Simulation summary

Compound  Space group  Case  Functional  Remark  Result
amorphous Ga-Zn-O with Ga:Zn = 1:1  -  Zn atom (bonded to 4 O at 1.93 to 2.04 Å), pristine, quenched model 1  HSE06 on r²SCAN geometries  such values missed their lab check; a learned potential made the glass  QCC C_Q for Zn-67 16.3 MHz
IGZO  P2/m  complex formed by a silicon dopant on a gallium site and interstitial oxygen (Si_{Ga}–O_{i}), Ga and Zn ordered in rows, charge 0, spin 1/2, about C1 symmetry, nucleus: O with 2 Ga at 1.82 to 2.11 Å and 2 Zn at 1.98 to 2.00 Å, 2.53 Å from the atom with the most spin  HSE  this charge is never the stable one  isotropic hyperfine interaction with the oxygen-17 nucleus -12.5 MHz; anisotropic ¹⁷O hyperfine coupling constant b (A∥ = a + 2b) -3.33 MHz; e²qQ/h for ¹⁷O -2.19 MHz; EFG asymmetry parameter η 0.63; spin density integrated over the atom's Voronoi cell 0.018 electrons; s-orbital spin population in the atom's PAW sphere 0.002 electrons
cleavage of the Y(OH)–O bond in gas-phase YO(OH)  -  -  CCSD(T)//ωB97X-D3(BJ)  not checked against measurements  bond dissociation energy D_0 5.97 eV
amorphous SiO2 with 4.1 OH per 100 Å² of surface  -  methoxo(methyl)bis(methylcyclopentadienyl)hafnium adsorbed on a full inhibitor layer of (dimethylamino)trimethylsilane (bound by SiMe3(NMe2) + H* → SiC3H9* + C2H7N; 2.8 per nm²), 1.45 nm² supercell  r²SCAN+rVV10  one patch of a glass that a learned potential made; the slab has a lower form  min. d(H···H) between adsorbate and inhibitor 2.14 Å; height of the precursor Hf atom above the topmost heavy atom of the undisturbed layer 2.3 Å; net Bader charge on the adsorbed molecule 0.00 e
β-Si3N4(0001) with 6.0 OH and 6.0 NH per nm², carrying the product of O-H* + MoOF4 → O-MoOF3* + HF  -  H2 adsorbed, 1.50 nm² periodic slab, gas held at 10 Pa  transition-state theory on r²SCAN+rVV10  not checked against measurements; the precursor's own reaction is doubtful; the slab has a lower form  common logarithm of the fraction of sites occupied by the intact molecule at equilibrium at 250 °C, disregarding reactions -8.1
bare (110)-oriented tungsten surface  -  O atom (bonded to C, and to W of the surface; accepting an H bond from O) of intact adsorbed hexafluoroacetylacetone (enol), surface concentration Γ = 0.88 nm⁻²  RPBE ΔSCF on r²SCAN+rVV10 geometries  not checked against measurements  core-level O 1s binding-energy shift (relative to O bonded to C in gaseous Hhfac, after adding the adsorbate-free surface's work function) -2.85 eV
a shorted capacitor of polar (Pca21) Hf0.5Zr0.5O2 (001) between Al(110) electrodes  -  8 cation planes thick, ordered alloy, fcc Al strained to fit the film, abrupt single-domain model, polarization counted from cubic fluorite, planes counted from the interface that the polarization points away from  r²SCAN+rVV10  not checked against measurements; the electrode is strained by up to 6.9%; an electrode reconstructed  average Bader charge of the cations in cation plane 7 2.66 e; average Bader charge of the cations in cation plane 8 2.19 e
ruthenium metal  P63/mmc  free-standing (0001) nanofilm (thickness 1.49 nm), 7-layer slab  PBEsol on rescaled r²SCAN geometries  this method missed its lab check on elements' work functions  work function Φ 5.14 eV